Computed values

## InGaZnO4 quenched into the amorphous state at 3 K ps⁻¹, Zn atom (bonded to 4 O at 1.94 to 1.99 Å), pristine structure from quench run 1
r2SCAN meta-GGA results
remark: such values missed their lab check; a learned potential made the glass
zinc-67 quadrupolar coupling C_Q: -20.1 MHz
EFG asymmetry parameter η: 0.72